First-principles data

We ran revPBE on RuCo3Si4 in R3 (+1% uniaxial strain along [1-100], other dimensions held) and found that its net spin moment is 0.11 μB per atom.
We ran HSE06 hybrid DFT on Ag2MgS4Sn in I-4 and found that its calculated electronic band gap is 1.85 eV.
We ran SCAN on a sheet of AlSe4V and found that its WF is 5.58 eV.
When As2FeRbZr in I-4m2 (AFM, alternating (110) planes) is calculated with DFT (PBEsol), the maximum local spin moment is 2.432 μ_B and the ΔE relative to the FM-initialized calculation is 111.7 meV per Fe atom.
We ran DFT (PBEsol) on LaPt in Cmcm and found that its DOS within ~0.2 eV of E_F is 0.723 states/eV per atom, its average electron speed at the Fermi level is 5.507 10⁵ m/s, its Drude plasma energy ħω_p averaged over directions is 5.417 eV and its ρ_0λ averaged over transport directions is 10.86 10⁻¹⁶ Ω m².
When InAl5N6 in R3 is calculated with DFT (PBEsol), the hole effective mass (harmonic mean over directions) is 0.804 m0.
We ran DFT (PBEsol) on NbSi6Ta2 in C222 (under biaxial strain of +3% in the (001) plane, other dimensions fixed) and found that its DOS within ~0.2 eV of E_F is 0.361 states/eV per atom, its strain energy is 33.72 meV/atom and its average in-plane normal stress (+ tensile, − compressive) is 11.85 GPa.
We ran MACE-MPA-0 (machine-learned potential) on GeO6SiSn in P2 and found that its enthalpy of formation is -2.04 eV/atom.